Simulation summary

| compound | space group | system | theory | remark | result |
|---|---|---|---|---|---|
| HfW2VN2 | P4mm | at 8 GPa | PBEsol | - | D(E) averaged from about 0.2 eV below to about 0.2 eV above E<sub>F</sub> 0.403 states/eV per atom |
| B2 cobalt monoaluminide | Pm-3m | - | AM05 | - | D(E) averaged from about 0.2 eV below to about 0.2 eV above E<sub>F</sub> 0.424 states/eV per atom; avg. Fermi velocity v<sub>F</sub> 3.241 10⁵ m/s |
| Ni4Si3Ge | Pm | +1% uniaxial strain along [100] | PBEsol | doubtful: the k-mesh, or the interpolation on it, may be too coarse | D(E) averaged from about 0.2 eV below to about 0.2 eV above E<sub>F</sub> 0.253 states/eV per atom |
| C15 TaV<sub>2</sub> | Fd-3m | (001) in-plane biaxial strain of -3% | vdW-DF2 | - | D(E) averaged from about 0.2 eV below to about 0.2 eV above E<sub>F</sub> 1.099 states/eV per atom |